According to revTPSS, CaRhGe3 (space group I4mm) has an average DOS within approximately ±0.4 eV of the Fermi level of 0.367 states/eV per atom.
At the DFT-HSE06 level, the Ca2LaCu4Ga2 (001) surface (space group C2/m) (thickness t = 16.1 Å) (remark: doubtful: it includes the strain energy of another functional's geometry) shows a surface energy σ of 0.75 J/m2.